MgAu2Al in P4/mmm, No. 123 by LAK => density of states within about 0.2 eV of the Fermi level 0.241 states/eV per atom, mean Fermi velocity 13.11 10⁵ m/s
AlB3N3P in R3m by DFT-r2SCAN => density of states within about 0.2 eV of the Fermi level 0.065 states/eV per atom
InGa2BSb4 in Pm, No. 6, +3% (001) biaxial strain by DFT-PBEsol (remark: doubtful: the average over energy may be far from the value at the Fermi level itself, and can even change the other way) => density of states within about 0.2 eV of the Fermi level 0.084 states/eV per atom
Eu2Fe4AsP3 in Amm2, on the lattice of Eu2Pd4AsP3 by DFT-r2SCAN (remark: doubtful: the cells may be in different spin or electronic states, so their differences needn't come from the stated change) => density of states within about 0.2 eV of the Fermi level 0.767 states/eV per atom, spin polarisation near the Fermi level 52.10 %
Rh3Pt in I4/mmm, No. 139 by DFT (LDA) => density of states within about 0.2 eV of the Fermi level 1.408 states/eV per atom, mean Fermi velocity 4.240 10⁵ m/s
Ca2Pd in I4/mmm, No. 139 by DFT (LDA) (remark: doubtful) => density of states within about 0.2 eV of the Fermi level 0.607 states/eV per atom
ScTlTe3 in Cmc21, No. 36 by DFT (LDA) => density of states within about 0.2 eV of the Fermi level 0.145 states/eV per atom
FeRhSi2 in P4/mmm, No. 123 by DFT-PBEsol => density of states within about 0.2 eV of the Fermi level 0.611 states/eV per atom, mean Fermi velocity 3.515 10⁵ m/s, spin polarisation near the Fermi level 56.69 %, shear modulus (Hill average) 44.31 GPa, Young's modulus (Hill average) 125.1 GPa, elastic constant C11 305.3 GPa
ZrVW in P4/nmm, No. 129, cell parameters taken from TiVW by BLYP => density of states within about 0.2 eV of the Fermi level 1.125 states/eV per atom
PdCu2 in C2/m, No. 12, 2 GPa by DFT-r2SCAN => density of states within about 0.2 eV of the Fermi level 0.308 states/eV per atom
TiCu2Ga in P4/mmm, No. 123 by TM => density of states within about 0.2 eV of the Fermi level 0.968 states/eV per atom, mean Fermi velocity 3.227 10⁵ m/s, energy relative to the Fm-3m structure 103.5 meV/atom
Mo7Rh in P4/mmm, No. 123 by DFT-PBEsol => density of states within about 0.2 eV of the Fermi level 1.032 states/eV per atom, shear modulus (Hill average) 105.1 GPa, Young's modulus (Hill average) 280.0 GPa, elastic constant C11 421.3 GPa, elastic constant C12 193.6 GPa, elastic constant C13 210.4 GPa
ScRh2Ag in P4/mmm, No. 123 by DFT-r2SCAN => density of states within about 0.2 eV of the Fermi level 1.179 states/eV per atom, mean Fermi velocity 3.065 10⁵ m/s, Drude plasma energy (mean over directions) 4.908 eV, Drude plasma energy (in the basal plane) 5.133 eV, Drude plasma energy (along c) 4.424 eV, resistivity times mean free path, ρλ (mean over directions) 7.573 10⁻¹⁶ Ω m²
C54 titanium digermanide in Fddd, No. 70 by HSE03 => density of states within about 0.2 eV of the Fermi level 0.296 states/eV per atom
γ-Nb4N3 in I4/mmm, No. 139 by DFT-HSE06 => density of states within about 0.2 eV of the Fermi level 0.291 states/eV per atom
ordered TaGe0.5Si1.5 in P4mm, No. 99 by BEEF-vdW => density of states within about 0.2 eV of the Fermi level 0.278 states/eV per atom
VPdNi2Ge2 in P4mm, No. 99 by DFT (LDA) => density of states within about 0.2 eV of the Fermi level 0.965 states/eV per atom
CaMgGa3 in I-4m2, No. 119 by MS2 => density of states within about 0.2 eV of the Fermi level 0.237 states/eV per atom
TaCu2Al in P4mm, No. 99 by rSCAN => density of states within about 0.2 eV of the Fermi level 0.363 states/eV per atom, mean Fermi velocity 6.062 10⁵ m/s
NiPt5Fe2 in I4/mmm, No. 139, -3.6% equibiaxial strain in (001), other strain components zero by DFT-PBEsol => density of states within about 0.2 eV of the Fermi level 1.069 states/eV per atom, spin polarisation near the Fermi level -56.41 %, largest spin moment on one atom 3.026 μB, energy relative to the unstrained cell 70.14 meV/atom, mean in-plane stress, positive in tension -25.02 GPa
IrPdO4 in Cmmm, No. 65 by MS2 => density of states within about 0.2 eV of the Fermi level 0.328 states/eV per atom, spin polarisation near the Fermi level -4.07 %, largest spin moment on one atom 0.589 μB
Hf3ZrSn2C2 in P3m1, No. 156 by BLYP => density of states within about 0.2 eV of the Fermi level 0.404 states/eV per atom
Ru3Al2Sn in P-3m1, No. 164, cell parameters taken from Fe3Al2Sn by DFT-HSE06 => density of states within about 0.2 eV of the Fermi level 0.326 states/eV per atom
CuPtSn8 in C222, No. 21 by DFT-PBEsol => density of states within about 0.2 eV of the Fermi level 0.403 states/eV per atom
MgTi2Zr in P4mm by r2SCAN-L => density of states within about 0.2 eV of the Fermi level 0.866 states/eV per atom
Sc3As2S in P-3m1, No. 164, +3.6% equibiaxial strain in (0001), other strain components zero by DFT-PBEsol => density of states within about 0.2 eV of the Fermi level 0.332 states/eV per atom, energy relative to the unstrained cell 31.58 meV/atom, mean in-plane stress, positive in tension 6.882 GPa
SrEuPt2Ge6 in Amm2, No. 38 by HISS => density of states within about 0.2 eV of the Fermi level 0.270 states/eV per atom, spin polarisation near the Fermi level -1.49 %, largest spin moment on one atom 6.973 μB
AgCu in I41/amd by DFT (LDA) => density of states within about 0.2 eV of the Fermi level 0.284 states/eV per atom, mean Fermi velocity 12.08 10⁵ m/s
Hf4AlSiC2 in P-6m2, No. 187, cell parameters taken from Ti4AlSiC2 by HISS+SOC => density of states within about 0.2 eV of the Fermi level 0.256 states/eV per atom
cobalt carbodiimide in P63/mmc, No. 194, -2% (0001) biaxial strain by r2SCAN+rVV10 => density of states within about 0.2 eV of the Fermi level 0.320 states/eV per atom, energy relative to the unstrained cell 6.157 meV/atom, mean in-plane stress, positive in tension -5.667 GPa
Mg3Cu4Al in P4/mmm, on the lattice of Mg3Rh4Al by r2SCAN+D3(BJ)-ATM+SOC => density of states within about 0.2 eV of the Fermi level 0.245 states/eV per atom
zinc-blende Sn0.5Ge0.5 by rSCAN => density of states within about 0.2 eV of the Fermi level 0.014 states/eV per atom